When C₁₂H₁₂ErNaO₁₂ (C222₁) is calculated with r²SCAN+rVV10, the CBM effective mass is 3.50 m₀.